ZB gallium arsenide, Y_Ga defect, charge 0, atom: As with 3 Ga at 2.43 Å and 1 Y at 2.72 Å, 2.7 Å from the defect; r2SCAN ΔSCF (remark: such values missed their lab check; one k-point can split like atoms by about 0.3 eV); binding-energy shift of the As 3d photoemission peak from its position in the defect-free material -0.41 eV; initial-state term of ΔEB(As 3d) (defective minus perfect crystal) -0.51 eV; final-state relaxation contribution to the As 3d BE shift from the perfect-lattice value 0.10 eV
cubic aluminum arsenide, O_As defect, charge -1, atom: As with 4 Al at 2.45 to 2.86 Å, 3.4 Å from the defect; HSE06 ΔSCF on r2SCAN geometries (remark: such values missed their lab check); binding-energy shift of the As 3d photoemission peak from its position in the defect-free material -0.61 eV
α-quartz silica, F_O-As_Si associate, charge -2, atom: As with 2 O at 1.83 Å and 1 Si at 2.50 Å, part of the defect; r2SCAN ΔSCF (remark: such values missed their lab check); ΔEB(As 3d) relative to As_Si (q = +1) -6.29 eV; initial-state term of ΔEB(As 3d) (reference: As on the Si site, defect charge +1) -6.46 eV; core-hole screening contribution to the As 3d binding-energy shift with respect to substitutional As_Si with charge +1 0.17 eV
CuAu-I ordered In0.5Ga0.5As, V_Ga-V_As associate, In and Ga in alternate (001) planes (the real alloy is mostly random), charge -2, atom: As with 1 Ga at 2.42 Å and 2 In at 2.59 Å, 2.3 Å from the defect; r2SCAN ΔSCF (remark: such values missed their lab check; one k-point can split like atoms by about 0.3 eV); binding-energy shift of the As 3d photoemission peak from its position in the defect-free material -1.08 eV; initial-state term of ΔEB(As 3d) (defective minus perfect crystal) -1.07 eV; final-state relaxation contribution to the As 3d BE shift from the perfect-lattice value -0.01 eV
Al2O3-covered, arsenic-terminated GaAs(001), As atom (bonded to 1 Al at 2.41 Å, 2 Ga at 2.51 to 2.53 Å and 1 As at 2.53 Å; 1.1 Å into the GaAs from the interface) in a stack; PBEsol ΔSCF on HSE06 geometries (remark: atoms' shifts narrowly missed their lab check; one small model of the interface); EB − ⟨EB⟩ for As 3d (average taken inside the GaAs) 0.38 eV; As 3d core-level shift in the initial-state approximation, referenced to the mean line inside the GaAs 0.32 eV; core-hole screening contribution to the As 3d shift with respect to the average line in the interior of the GaAs 0.06 eV
diamond-cubic Ge in Fd-3m, As on Ge's site next to interstitial O, at the measured lattice, charge +1, atom: As with 4 Ge at 2.44 to 2.50 Å and 1 O at 2.85 Å, part of the defect; r2SCAN ΔSCF (remark: such values missed their lab check; one k-point can split like atoms by about 0.3 eV); ΔEB(As 3d) relative to As_Ge (q = +1) -0.15 eV; initial-state term of ΔEB(As 3d) (reference: As on the Ge site, defect charge +1) -0.16 eV; core-hole screening contribution to the As 3d binding-energy shift with respect to substitutional As_Ge with charge +1 0.01 eV
diamond cubic silicon in Fd-3m, C_i-As_Si associate, charge -1, atom: As with 1 C at 1.88 Å and 3 Si at 2.33 to 2.74 Å, part of the defect; HSE06 ΔSCF on r2SCAN geometries (remark: such values missed their lab check; one k-point can split like atoms by about 0.3 eV); ΔEB(As 3d) relative to As_Si (q = +1) -1.87 eV
Al2O3 on the cation-terminated (001) face of In0.5Ga0.5As, As atom (bonded to 2 Ga at 2.43 to 2.52 Å and 2 In at 2.64 to 2.66 Å; 4.0 Å from the defect's centre; 4.9 Å into the In0.5Ga0.5As from the interface) at an As vacancy (charge +1; 4.8 Å into the In0.5Ga0.5As from the interface) in a stack; r2SCAN ΔSCF on HSE06 geometries (remark: atoms' shifts narrowly missed their lab check; one small model of the interface; the alloy is an ordered stand-in); ΔEB(As 3d) with respect to the mean EB inside the In0.5Ga0.5As without the defect 0.40 eV
hexagonal gallium nitride, As_Ga defect, charge 0, atom: As with 3 N at 1.93 Å, part of the defect; r2SCAN ΔSCF (remark: such values missed their lab check); ΔEB(As 3d) relative to As_Ga (q = +2) -2.29 eV; initial-state term of ΔEB(As 3d) (reference: As on the Ga site, defect charge +2) -2.52 eV; core-hole screening contribution to the As 3d binding-energy shift with respect to substitutional As_Ga with charge +2 0.23 eV
HfO2 on In-terminated InAs(001), As atom (bonded to 4 In at 2.63 to 2.65 Å; 8.2 Å into the InAs from the interface) in a stack; PBEsol ΔSCF on HSE06 geometries (remark: atoms' shifts narrowly missed their lab check; one small model of the interface); EB − ⟨EB⟩ for As 3d (average taken inside the InAs) 0.00 eV; As 3d core-level shift in the initial-state approximation, referenced to the mean line inside the InAs 0.00 eV; core-hole screening contribution to the As 3d shift with respect to the average line in the interior of the InAs 0.00 eV
beta-Ga2O3 in C2/m, As on O's site, charge +1, on the O site with 3 Ga at 1.84 to 1.94 Å, atom: As with 1 O at 1.94 Å and 3 Ga at 2.28 to 2.29 Å, part of the defect; PBEsol ΔSCF on r2SCAN geometries (remark: such values missed their lab check); ΔEB(As 3d) relative to As_Ga (q = +2) -3.35 eV